Simulation summary

At the BEEF-vdW level, the (110) surface of orthorhombic NiGe in Pnma (4.3 Å film) shows a near-Fermi-level density of states (DOS, window half-width ≈ 0.2 eV) of 0.701 states/eV per atom.